Simulation summary

formula  space group  theory  bulk modulus [GPa]
Co<sub>7</sub>CuN<sub>2</sub>  P4/mmm  SevenNet-l3i5 (machine-learned potential)  194